Simulation summary

compound  symmetry  case  functional  remark  lattice thermal conductivity within one 100 nm grain (a) [W/(m K)]  lattice thermal conductivity within one 100 nm grain (b) [W/(m K)]  lattice thermal conductivity within one 100 nm grain (c) [W/(m K)]
CoB4O7  Cmcm, orthorhombic  calculated at 300 K  r2SCAN+U  -  9.8  9.9  14
CoCuO3  R-3, rhombohedral  calculated at 300 K  r2SCAN+U  -  17  17  18
Ta6S  P-1, triclinic  calculated at 600 K  DFT-r2SCAN  metallic, and in good metals electrons carry most of the heat; the lattice part leaves out scattering by electrons, so may be too high  2.8  2.4  2.2
Tl2Sc2TeS6  C2/m  at 300 K  r2SCAN+rVV10  -  1.3  1.3  0.58